DFT results

With r²SCAN with HSE06 band edges, we obtain for the crystalline Zr$_3$Pb/amorphous ZrO$_2$ interface (remark: a learned potential made the glass; doubtful) a hole barrier of 4.172 eV.
Calculations on amorphous Nb0.7Ti0.3O2.35 on 4H-SiC with r²SCAN with hybrid band edges (remark: a learned potential made the glass) yield a hole barrier of 2.382 eV.